DFT results

ωB97X-D3(BJ) run on ligand-exchange pathway from SiCl(CH3)3 + Si2H6 to SiHCl(CH3)2 + CH3SiH2SiH3 in the gas phase finished: Si-H distance (new bond in the first product) = 1.48 Å, Si-H Mayer bond order (new bond in the first product) = 0.95, Hirshfeld charge on the Si in the first product = 0.37 e, Si-C distance (new bond in the second product) = 1.88 Å, Si-C Mayer bond order (new bond in the second product) = 1.11, Hirshfeld charge on the Si at the reaction site in the second product = 0.23 e